Formula & Space group & Method & Optical birefringence & Index of refraction \\
\hline
Dy2O2Te & I4/mmm & HSE06, of the electrons alone, at long wavelengths & 0.306 & 2.485 \\
Ca3Ga3SbSi2O14 & P321 & r²SCANh, of the electrons alone, at long wavelengths & 0.026 & 1.742 \\
Sn2Ti3O10 & Cmm2 & r²SCANh, of the electrons alone, at long wavelengths & 0.175 & 2.278 \\
distorted-rutile NbO2 & I41/a & r²SCANh, of the electrons alone, at long wavelengths & 0.180 & 2.747 \\